First-principles data

Crystal	Symmetry	System	Method	Result
Ti$_{3}$S	Cmcm, no. 63	-	r2SCAN	volume 15 Å³ per atom
Y$_{7}$AlCr$_{8}$Te$_{8}$O$_{48}$	P$\bar{1}$, no. 2	-	r2SCAN+U	largest atomic moment 2.42 μB; magnetisation 0.00 T; lead of parallel spins over the best other order -5 meV per magnetic atom
Rb16PbHg7F32	P4/mmm	-	r2SCAN0	density 5.17 g/cm³; energy above competing phases 13 meV/atom
Cu$_{2}$HgSiSeS$_{3}$	Cm, no. 8	(110)-oriented surface	r2SCAN	surface energy 0.4 J/m²
Li$_{3}$Al$_{2}$	R$\bar{3}$m, no. 166	(01$\bar{1}$2)-oriented surface	r2SCAN	surface energy 0.9 J/m²
CuHgInTe$_{3}$	Cc, no. 9	-	r2SCAN+rVV10	energy of formation -0.3 eV per atom
Fe$_{5}$Si	P$\bar{3}$m1, no. 164	-	r2SCAN+rVV10	net moment 2.1 μB per atom
Co$_{2}$ZnSi	Fm$\bar{3}$m, no. 225	-	r2SCAN	density 8.11 g/cm³; energy above competing phases 31 meV/atom; cohesive energy 4.14 eV/atom; states at Fermi level 0.30 per eV per atom
Dy4Se7	Pc	-	r2SCAN	energy of formation -2.0 eV per atom
Ba$_{3}$Sc$_{2}$O$_{7}$	I4/mmm, no. 139	-	r2SCAN	bulk modulus 107 GPa
molybdenite (molybdenum(IV) sulfide)	P6$_{3}$/mmc, no. 194	-	r2SCAN+D4	exfoliation energy 20.3 meV/Å²
Sc$_{3}$MgCd$_{4}$	I4/mmm, no. 139	-	r2SCAN	volume 21 Å³ per atom